We ran rev-vdW-DF2 on RhF₆ adsorbed on the Rh(111) surface precovered with 15.9 × 10^14 Zn atoms/cm² (1.01 nm² cell) (remark: it may split as it lands) and found that its net Bader charge on the adsorbate is -2.15 e, its work function change on adsorption is 2.08 eV and its highest harmonic wavenumber of the adsorbate is 605 cm-1.